Q: What does r2SCAN give for Ca4TiN4 (P-1) (-1% uniaxial strain along [001])?
A: The longest distance from Ti to its first shell of neighbours is 1.968 Å and the mean transverse strain is 0.334 %.

Q: What does PBEsol give for Nb2SbO7F (Cmmm, orthorhombic) ((001) plane strained biaxially by +3%)?
A: The volume is 13 Å³/atom.

Task: estimate the B1WC result for AgAuCaO2 (C2/c, monoclinic).
Answer: theoretical smallest direct gap 2.467 eV

Task: estimate the rev-vdW-DF2 result for gallium trichloride (P-1, triclinic).
Answer: median energy of the optical transitions 8.829 eV

Task: estimate the PBEsol result for Co2RuNi2Al5 (P4mm).
Answer: density of states within about 0.2 eV of the Fermi level 0.464 states/eV per atom, spin polarisation near the Fermi level 5.30 % and largest spin moment on one atom 0.292 μB

Task: estimate the PET-MAD-S 1.6 (machine-learned potential) result for Au2HgSiSe3Te (Cm, monoclinic) (remark: doubtful: it relaxed to a cell whose proportions differ from the given one's by over 8%).
Answer: bulk modulus 26 GPa

Task: estimate the BEEF-vdW result for Mg5Y (P4/mmm).
Answer: volume 24 Å³/atom

Q: What does vdW-DF2 give for Mn2RuZnC (P4/mmm) (on the lattice of Mn2CoZnC)?
A: The net moment is 1.1 μB/atom.

Q: What does PBEsol+DMFT give for CaCuOSe (P4/nmm, tetragonal)?
A: The theoretical band gap is 0.0 eV.

Q: What does HSE06+BSE give for RaAs2O6 (P-31m, trigonal)?
A: The binding energy of the lowest direct exciton is 0.704 eV and the refractive index at 589 nm with excitons is 1.939.

Q: What does r²SCAN+D3(BJ) give for C6H5FN2 (P-1) (at 3 GPa)?
A: The volume is 9 Å³/atom.

Q: What does r2SCAN give for La4Ir3Si (Pmm2, orthorhombic) (under 3 GPa)?
A: The density of states within about 0.2 eV of the Fermi level is 0.559 states/eV per atom.